DFT results

Within DD-RSH-CAM, the Al(i) defect in zinc-blende indium monophosphide (F-43m) (remark: a lower state may be missing; this method missed its lab check) is found to have a (+3/+2) CTL above the VBM of 0.81 eV, a (+3/+2) CTL below the CBM of 0.64 eV, a (+2/+1) CTL above the VBM of 1.18 eV and a (+2/+1) CTL below the CBM of 0.27 eV. Within ωB97M-V//PBE0-D3(BJ), the gas-phase reaction GeCl3(OMe) → GeCl2(OMe) + Cl is found to have a BDE at 298 K of 377.8 kJ mol⁻¹, a reaction Gibbs free energy at 298 K and 1 bar of 334 kJ mol⁻¹, a reaction Gibbs free energy at 500 K and 1 bar of 303 kJ mol⁻¹ and a reaction Gibbs free energy at 700 K and 1 bar of 273 kJ mol⁻¹. Rh3Pb2S2 (R-3m) (geometry optimized at the r²SCAN level) was studied in r2SCAN meta-GGA, where its ballistic conductance per unit area across the (0001) plane equals 0.321 ×10¹⁵ S/m², its ballistic conductance per unit area across the (10-10) plane equals 0.346 ×10¹⁵ S/m², its ballistic conductance per unit area across the (11-20) plane equals 0.344 ×10¹⁵ S/m² and its ballistic conductance per unit area across the (10-11) plane equals 0.349 ×10¹⁵ S/m². Au3In (Pmmn) (averaged over orientations, grain-boundary-free, specularity parameter 0, a shorter than b) was studied in r²SCAN+SOC + a Boltzmann size-effect model (remark: not checked against measurements; its bulk resistivity comes from a calculation that missed its lab check), where its thin-film resistivity at 295 K and 5 nm thickness equals 24.1 uOhm cm, its thin-film resistivity at 295 K and 10 nm thickness equals 19.2 uOhm cm, its thin-film resistivity at 295 K and 20 nm thickness equals 16.7 uOhm cm and its thin-film resistivity at 295 K and 50 nm thickness equals 15.3 uOhm cm.